At the r2SCAN meta-GGA level, a (100) slab of KLiZnTe2 (C2/m, No. 12) (18.0 Å film) shows an ionization energy of 4.37 eV.

At the r2SCAN meta-GGA level, the (100) surface of Ga2BAs3 (I-4m2) (9.4 Å film) shows an ionization energy of 4.76 eV.

According to rev-vdW-DF2, an ultrathin sheet of LaH2I (P-3m1, No. 164) (1 layer) has an ionization energy of 6.15 eV.

At the HSE06 hybrid DFT level, a (010) slab of AuGaS2 (Cc, No. 9) (16.8 Å film) shows an ionization energy of 6.39 eV.

According to HSE12s, a (11-20) slab of NaRhS2 (P-3m1, No. 164) (10.8 Å film) has an ionization energy of 5.42 eV.

According to HSE06 hybrid DFT, a (010) slab of InAl3AsSb3 (Cm, No. 8) (6.5 Å film) has an ionization energy of 5.34 eV.

According to rSCAN, a (10-10) slab of Pb6Se5Te (P-3m1, No. 164) (3.8 Å film) has an ionization energy of 4.64 eV.

At the HSE06@PBE level, an ultrathin sheet of AlTe shows an ionization energy of 5.40 eV.

At the HSE12 level, a (100) slab of BaHfWN4 (P21/m, No. 11) (10.8 Å film) shows an ionization energy of 5.54 eV.

At the HSE06 hybrid DFT level, a (10-10) slab of CaCuBi (P63mc, No. 186) (4.0 Å film) shows an ionization energy of 3.80 eV.

According to r2SCAN meta-GGA, a (100) slab of Ga2AlN2P (Imm2, No. 44) (6.8 Å film) has an ionization energy of 5.69 eV.

According to GGA-PBEsol, a (10-10) slab of K2HfH6 (P-62m, No. 189) (21.7 Å film) has an ionization energy of 3.97 eV.

At the WC level, a (001) slab of SrPtH4 (Immm, No. 71) (3.5 Å film) shows an ionization energy of 5.78 eV.

According to HSE06 hybrid DFT, a (001) slab of BiAlO3 (Pcca, No. 54) (14.7 Å film) has an ionization energy of 6.17 eV.

According to HLE16, a (100)-cut slab of BaMgAsF (about 11 Å thick (on the ordered crystal's own axes)) has an ionization energy of 4.34 eV.

According to rVV10, an ultrathin sheet of MnTa2F12 (P-1, No. 2) (2 layers) has an ionization energy of 7.11 eV.

At the TASK level, an ultrathin sheet of GaSF (R3m, No. 160) (2 layers) (remark: doubtful) shows an ionization energy of 4.03 eV.

According to sX-LDA, the (100) surface of AgCuS (Pnma) (15.9 Å film) has an ionization energy of 4.01 eV.

According to DFT-LDA, an ultrathin sheet of W2SeTe3 (P21/m, No. 11) (1 layer) (remark: doubtful) has an ionization energy of 5.20 eV.

According to PBEsol+D3(BJ), a (010) slab of Ga3NP2 (Imm2, No. 44) (10.9 Å film) has an ionization energy of 5.17 eV.

According to HSE06 hybrid DFT, a (001) slab of RbBeI3 (C2/m, No. 12) (6.0 Å film) has an ionization energy of 6.48 eV.

At the SCAN level, the (010) surface of PbSn5Te6 (C2/m) (20.1 Å film) shows an ionization energy of 4.46 eV.

At the HSE06 hybrid DFT level, a (100) slab of CuCd2InS4 (I-42m, No. 121) (8.5 Å film) shows an ionization energy of 5.62 eV.

According to HISS, the (100) surface of RaFAt (P4/nmm) (9.6 Å film) has an ionization energy of 5.70 eV.

At the DFT-LDA level, a (010) slab of AgGaTe2 (P21/c, No. 14) (8.2 Å film) shows an ionization energy of 5.34 eV.

At the GGA-PBEsol level, a (101) slab of Sr3Ga2O6 (I4/mmm, No. 139) (7.6 Å film) shows an ionization energy of 4.97 eV.

At the r2SCAN+D3(BJ) level, an ultrathin sheet of Al2S2Se (C2/m, No. 12) (4 layers) shows an ionization energy of 6.18 eV.

According to r2SCAN meta-GGA, a (001)-cut slab of TiO2 (about 7 Å thick, with Ta for the outermost Ti) has an ionization energy of 3.59 eV.

According to rVV10, a sheet of HfPt2S2Se4 (C2/m) (2 layers) has an ionization energy of 5.60 eV.

At the GGA-PBEsol level, a (11-20) slab of Cs4RbCuSb2 (R-3m, No. 166) (12.7 Å film) shows an ionization energy of 2.09 eV.

According to HSE12, a (100)-cut slab of KMnF3 (about 9 Å thick, with Cl for the outermost F) has an ionization energy of 7.49 eV.

At the HSE06 hybrid DFT level, a (100) slab of Na2AgAsS4 (I-4, No. 82) (7.0 Å film) shows an ionization energy of 6.54 eV.